freestanding Hf0.5Zr0.5O2 membrane with (001) faces and 6 cation layers, derived from the polar oIII polymorph (Pca2_1), c polar axis, Hf and Zr ordered in alternate planes, 1×2 lateral cell, 2 pairs of OH⁻ (positive face) and H⁺ (negative face), 2 Lu at Hf sites plus 1 O vacancy per 53 Å² cell, dopants in the surface cation layer of the positive face by LDA on r2SCAN+rVV10 geometries (remark: the same calculation in r2SCAN+rVV10 missed its lab check; includes a lasting rearrangement of the host; includes a rearrangement of a face with the dopants in the middle) -> segregation energy from the film's middle (negative if favorable) -0.021 eV per Lu